First-principles data

compound & symmetry & case & theory & remark & result \\
\hline
TiSi3C4 & Pmm2 & - & DFT-r2SCAN & - & atomic volume 11.0 Å^3/atom \\
K$_6$H$_4$IBr & C2/m & - & DD-r²SCANH & - & theoretical bandgap energy 6.41 eV \\
HfTiSb & P4/nmm & - & PET-MAD-S 1.6 (machine-learned potential) & - & formation energy per atom -0.58 eV atom⁻¹ \\
zinc-blende HgTe & - & (001) biaxial strain, ε$_∥$ = +2.4%, ε$_⊥$ = 0 & SOGGA & - & strain-induced change in total energy 10.57 meV per atom; ⟨σ$_∥$⟩ (tension positive) 1.970 GPa \\
TeOF2 & Pca21 & - & HSE06+D3(BJ) & without LO-TO splitting & top zone-centre optical mode 782 1/cm \\
Ti$_3$Sn & Pm-3m & under biaxial strain of +0.8% in the (001) plane & BEEF-vdW & - & atomic volume 18.1 Å^3/atom \\
InGa5P4As2 & P3m1 & on the lattice of InAl5P4As2 & DFT-HSE06 & - & theoretical bandgap energy 1.19 eV \\
MgLaIr$_2$Ge$_2$ & P-3m1 & - & TM & - & density of electronic states g(E) within roughly 0.2 eV on either side of the Fermi level 0.501 states/eV per atom \\
WZrMo$_2$S$_8$ & P-6m2 & - & rVV10 & - & min. optical phonon freq. at Γ (imag. as negative) 16.27 1/cm \\
Co6In2CN & Fm-3m & - & MACE-MPA-0 (machine-learned potential) & - & polycrystalline transverse sound velocity 3.159 km s⁻¹; Debye temperature from elastic wave velocities 468.6 K \\
Sc$_3$Zn & I4/mmm & - & DFT-PBEsol & - & formation energy per atom -0.06 eV atom⁻¹ \\
MgLaLuSiO$_6$ & R3 & - & DFT-PBEsol & doubtful: two programs disagree under PBEsol & electron effective mass 2.34 m_0 \\